First-principles data

rhombohedral AlBN₂ in R3m ((0001) in-plane biaxial strain of -0.5%) was studied in PBE (remark: without LO-TO splitting), where its highest phonon wavenumber at q = 0 (without LO–TO splitting) equals 1007 1/cm.

tetragonal ZnCdS₂ in P4̄m2 ((110) in-plane biaxial strain of +0.5%) was studied in PBE+D3, where its mean atomic volume equals 22.2 Å^3/atom.

Within MACE-MPA-0 (machine-learned potential), Ge2Sc2Te5 in P-3m1 (remark: doubtful: it includes the strain energy of another functional's geometry) is found to have a formation enthalpy of -0.68 eV/atom.

hexagonal LiKTe₂ in P6₃/mmc was studied in PBEsol, where its mean atomic volume equals 33.8 Å^3/atom.

antifluorite dilithium selenide in Fm3̄m ((110) plane strained biaxially by +1.5%, remaining dimensions unchanged) was studied in PBE, where its strain energy Es equals 1.843 meV per atom and its direction-averaged in-plane stress σip (positive for tension) equals 1.195 GPa.

Within PBEsol, tetragonal VZrSr₂O₆ in P4/mmm is found to have a magnetization M of 0.10 μ_B/atom.

A sheet of hafnium(IV) sulfide was studied in r2SCAN, where its theoretical minimum direct band gap equals 2.443 eV.

triclinic SnSiGe₂O₈ in P1̄ was studied in GW (G0W0@PBE), where its theoretical minimum direct band gap equals 3.951 eV.

Within r2SCAN, orthorhombic Cs₄Si₃S₃ in Fmm2 is found to have a formation enthalpy of -0.63 eV/atom.

Within r2SCAN, rhombohedral V₂Ti₃N₅ in R3̄m (uniaxial [0001] strain of +3%, laterally clamped) is found to have a theoretical band gap of 0.00 eV.

Within rev-vdW-DF2, hexagonal boron antimonide in P6̄m2 (remark: doubtful: the gap is so narrow that the bands may be crossed or inverted) is found to have a theoretical band gap of 0.08 eV.

Within r2SCAN, Ba2CuTeSe6 in I4/m (at 0.5 GPa) is found to have a change in cell volume of -1.150 %.

Within PBEsol, YErV2O8 in I-4 (+3% biaxial strain in the (001) plane) is found to have an εzz (z normal to the (001) plane) of -2.572 %.

Cu5NiSn2 in Pm (+1.6% uniaxial strain along [001]) was studied in PET-OMat-S (machine-learned potential), where its strain energy Es equals 1.095 meV per atom and its uniaxial tensile stress (negative in compression) equals 1.474 GPa.

Within PBEsol0, orthorhombic ScYBN₃ in Imm2 is found to have a theoretical minimum direct band gap of 2.463 eV.

hexagonal CoIrMn₂Ge₂ in P6̄m2 ((0001) in-plane biaxial strain of +2%) was studied in LDA, where its theoretical band gap equals 0.00 eV.